Computed values

| Formula | Space group | Functional | Volume [Å³ per atom] |
|---|---|---|---|
| SrAlSiH | P3m1, #156 | HSE06 hybrid DFT | 19.0 |